DFT results

GGA-PBEsol gives the band of the rock of CH3 bonded to C (mixed with the N-C stretch of CH3 bonded to N; the lower in wavenumber of 2 such; one mode per cell) at the reacting site after the step Si-H* + Hf(NEtMe)4 → Si-NEtMe* + HfH(NEtMe)3 on dimerized Si(100) slab (2×1 reconstruction, one terminal H per dimer atom) (computational cell 1.2 nm² in area) (remark: not checked against measurements; the product may have lower forms) an infrared intensity (per cell, field normal to the surface) of 24 km/mol.